Computed values

Ce$_{3}$CrRb$_{3}$Se$_{8}$ (space group R$\bar{3}$m) by r²SCAN+rVV10 -> average volume of rubidium atoms by Bader partitioning 28.9 Å3, average volume of cerium atoms by Bader partitioning 20.7 Å3, average volume of chromium atoms by Bader partitioning 11.8 Å3, average volume of selenium atoms by Bader partitioning 37.9 Å3
NbZn$_{2}$ (space group P6$_{3}$/mmc) by DFT-r2SCAN -> average volume of niobium atoms by Bader partitioning 16.7 Å3, average volume of zinc atoms by Bader partitioning 13.8 Å3